Compound  Symmetry  Method  Remark  ΔE_mix vs. C2/m ScBiO3 and C2/m AlBiO3 [meV atom⁻¹]
ScAlBi2O6  Cm  r²SCAN  doubtful: the cell and its end members may not have kept one structure  21.50